Computed values

When an O atom (bonded to 3 In and 1 Zn; 2.85 Å from the defect) at an O vacancy with one H 2.4 Å away (charge -1; as H on metal; the missing O was bonded to 3 In and 1 Ga; the metals nearest to the vacant site are Ga at 1.4 Å, In at 1.9 Å, In at 2.1 Å, In at 2.5 Å and Ga at 3.4 Å) in InGaZnO4 in the amorphous phase is calculated with r²SCAN (remark: not checked against measurements; a learned potential made the glass; it may ionize in a larger cell; metals trap two of the electrons, and in HSE06 such forms are almost never as stable as charge +1; without the cell's charged background, about 0.2 eV higher per unit of positive charge; with the core hole its sign may differ), the initial-state O 1s binding-energy shift (relative to its element's mean in the defect-free film) is -0.38 eV and the initial-state O 1s binding-energy shift (relative to the same atom without the defect) is 0.12 eV.
When an O atom (bonded to 1 In, 2 Ga and 1 Zn; 3.71 Å from the defect) at two interstitial H from a split H2 (charge 0; as one H on metal and a hydroxyl; the metals nearest to either H are Zn at 1.7 Å, Zn at 1.8 Å, Ga at 2.3 Å, Zn at 2.5 Å and In at 2.7 Å) in amorphous InGaZnO_x (In/Ga/Zn molar ratio 1/3/6) is calculated with LAK on r2SCAN geometries (remark: such values missed their lab check; a learned potential made the glass), the quadrupole coupling C_Q of ¹⁷O is -2.20 MHz.
When Ag replacing Si (Ag(Si)) in zinc-blende Si0.5Ge0.5 (an ordered alloy, charge -2, spin 1/2, about C1 symmetry, nucleus: Si with 4 Ge at 2.40 to 2.41 Å, 6.01 Å from the atom with the most spin) is calculated with HSE06, the net spin on the atom (in its Voronoi cell) is 0.039 electrons, the net s spin on the atom (in its PAW sphere) is 0.003 electrons, the net p spin on the atom (in its PAW sphere) is 0.011 electrons and the net d spin on the atom (in its PAW sphere) is 0.002 electrons.
We ran r²SCAN on a Ga atom (bonded to 5 O; 3.44 Å from the defect) at interstitial H (charge +1; as a hydroxyl; nearest metals Ga at 2.5 Å, Ga at 2.6 Å, Ga at 3.1 Å, Ga at 3.4 Å and Ga at 3.5 Å) in non-crystalline Ga-Zn oxide of metal composition Ga:Zn = 5:1 (remark: not checked against measurements; a learned potential made the glass; without the cell's charged background, about 0.2 eV higher per unit of positive charge; with the core hole its sign may differ) and found that its initial-state Ga 1s binding-energy shift (relative to its element's mean in the defect-free film) is -0.03 eV and its initial-state Ga 1s binding-energy shift (relative to the same atom without the defect) is 0.11 eV.
When an added F atom (bonded to 2 Hf at 2.11 Å with an angle of 139°; 5.5 Å into the amorphous HfO2 from the interface) at an O vacancy with added F (charge +1; 5.5 Å into the amorphous HfO2 from the interface) in a stack of amorphous HfO2 on amorphous In2O3 is calculated with HSE06 (remark: one small model of the interface), the intrinsic-atomic-orbital (IAO) charge of F (ground state) is -0.48 e.
We ran r²SCAN on a Ga atom (bonded to 4 O; 2.45 Å from the defect) at interstitial H (charge -1; as a hydroxyl; nearest metals Ga at 2.4 Å, Zn at 2.6 Å, Zn at 2.7 Å, Zn at 3.1 Å and Ga at 3.2 Å) in non-crystalline Ga-Zn oxide of metal composition Ga:Zn = 2:1 (remark: such values missed their lab check; a learned potential made the glass; metals trap two of the electrons; the sign means little, as η is near 1) and found that its quadrupole coupling C_Q of ⁷¹Ga is 16.7 MHz and its field-gradient asymmetry η is 0.96.
When vacancy-mediated migration of Co in IrSi (space group Pnma, orthorhombic) (on Si's site, paired with a vacancy of Si, axes b < a < c, rich limits set by the pure elements or spontaneous vacancies, ignoring other compounds) is calculated with RPBE on r2SCAN geometries (remark: the same calculation in r2SCAN missed its lab check; an upper bound; diffusion in real samples may be far faster), the activation energy of diffusion with equilibrium vacancies (Ir-rich) is 2.27 eV and the activation energy of diffusion with equilibrium vacancies (Si-rich) is 3.59 eV.
We ran PBEsol on r2SCAN geometries on Ge on Ir's site in amorphous Ir45Ta55 (mean over sites) (remark: not checked against measurements; a learned potential made the glass; only 2 sites gave a value; sites were chosen for an easy hop of the host's atom) and found that its binding energy to a neighbouring Ir vacancy (positive if they attract) is 0.09 eV and its barrier to hop into a neighbouring Ir vacancy is 0.64 eV.
When the reaction Ga-O + H2 → Ga-H + H-O of one molecule with one Ga-O bond in Ga2O3 glass (at one 1.84 Å bond picked as typical, with the attacked Ga bonded to 5 O, and the leaving O to 3 Ga at angles of 99° and 129° to the bond, at the transition state) is calculated with r2SCAN+rVV10 (remark: a learned potential made the glass; other bonds change too; reducing the cations instead may be far more favourable; the attacked bond doesn't fully break), the imaginary wavenumber with the rest of the glass held still is 855 cm-1, the distance from the attacked Ga to the leaving O is 2.37 Å, the distance from the attacked Ga to the molecule's attacking H is 1.77 Å, the distance from the molecule's attacking H to the transferred H is 0.99 Å and the distance from the leaving O to the transferred H is 1.24 Å.
We ran r2SCAN on an unrelaxed geometry taken from a crystal on gaseous Os(C10H14)(acac)2 (C10H14 has SMILES CC1=CCC2C=CCC1C2) (from the crystal with space group P21/c, 4 formula units per primitive cell, hypothetical packing copied from the Ru analogue) and found that its energy of the S = 1 state relative to the S = 0 state is 214 kJ/mol.
When Gd on In's site in InAl3As4 (space group P-43m) (an ordered alloy) is calculated with r2SCAN with HSE06 band edges, the only stable charge is 0.00 e.
When HfO2, tetragonal, S.G. P42/nmc, cation sites 6.25% Ba and 12.5% Nb (stress-free, one quasi-random Hf26Nb4Ba2O64 cell) is calculated with PBEsol (remark: the same calculation in r2SCAN+rVV10 missed its lab check; the tetragonal cell is distorted, and is tetragonal only on average), the energy relative to the polar Pca21 phase is 10.3 meV per formula unit.